{"formula": "Hf3ZrFe4", "sg": "P4/mmm", "case": "(110) surface, 6.6 Å film", "xc": "DFT (r2SCAN)", "vacuum work function [eV]": 4.40}
{"formula": "PtAu3", "sg": "P4/mmm, #123", "xc": "WC", "density of states within about 0.2 eV of the Fermi energy [states/eV per atom]": 0.415, "avg. Fermi velocity vF [10⁵ m/s]": 7.955}
{"formula": "YbMn2Ge2 (1 0 0)", "sg": "I4/mmm, #139", "case": "7.8-Å-thick slab", "xc": "DFT (PBEsol)", "total magnetic moment per atom [Bohr magnetons per atom]": 0.90}
{"formula": "LuScTaNbO8", "sg": "P2, #3", "xc": "DFT (r2SCAN)", "remark": "doubtful", "electron band mass [mₑ]": 2.35}
{"formula": "CoAl3 (1 0 0)", "sg": "P4_2/mnm, #136", "case": "6.2-Å-thick slab", "xc": "DFT (r2SCAN)", "density of states within about 0.2 eV of the Fermi energy [states/eV per atom]": 0.592}
{"formula": "Ti2VC3 (1 0 0)", "sg": "I4/mmm, #139", "case": "9.0-Å-thick slab", "xc": "DFT (PBEsol)", "vacuum work function [eV]": 4.10}
{"formula": "YCu6O8", "sg": "Fm-3m, #225", "case": "N replacing O, sublattice concentration 1/32", "xc": "OFR2", "remark": "doubtful: it includes the strain energy of another functional's geometry", "ΔE_sub [eV]": 3.17}
{"formula": "RuInO4", "case": "(001)-oriented slab, ≈8-Å-thick layer with the outermost O substituted by Se, indices in the ordered crystal's lattice basis", "xc": "DFT (PBEsol)", "avg. NN distance rNN [Å]": 2.011, "vertical height h between the lowest and highest atoms [Å]": 8.239, "distance from a substituted site to the nearest host atom in the film [Å]": 2.330}